Calculated properties

compound, symmetry, system, theory, remark, result, lab value
Lu6TeO12, R-3, -, DFT-HSE06, without LO-TO splitting, highest-frequency Γ mode without LO–TO splitting 733 cm^-1, -
yttrium orthoniobate, "P2/c, #13", [100] axis strained uniaxially by +2.4%, HISS, without LO-TO splitting, highest-frequency Γ mode without LO–TO splitting 837 cm^-1, "unstrained YNbO4 (M fergusonite (monoclinic), C2/c): highest zone-centre phonon 815 cm⁻¹ (powder, Raman-active modes only, Raman spectroscopy)"
SrNiCu2, R3m, -, N12, -, volume per atom 18.8 Å³ per atom, -
intermetallic Cs2K2BeBi2, "R3m, #160", -, r²SCAN+SOC, -, effective mass of electrons 0.25 m_0, -